First-principles data

orthorhombic NbWO5 [Amm2, #38]; PET-MAD-S 1.6 (machine-learned potential); lowest zone-center optical phonon frequency (negative if imaginary): 69.97 cm-1
HfZn5 [Cmmm]; HSE12s; lowest zone-center optical phonon frequency (negative if imaginary): 92.57 cm-1
Mg2Y2LuIn [P-3m1], +1.5% biaxial strain in the (0001) plane; PBEsol; lowest zone-center optical phonon frequency (negative if imaginary): 73.00 cm-1
tetragonal BeHg3Te4 [I-42m, #121]; PBEsol; lowest zone-center optical phonon frequency (negative if imaginary): 24.50 cm-1